Calculated properties

PBEsol predicts that TaIrRhNi (Pmmm) (with the lattice vectors of HfIrRhNi) has a net magnetic moment μ of 0.00 μB per atom.

PBEsol predicts that BaMgAl (I4/mmm) has a cell volume per atom of 30.8 A^3/atom.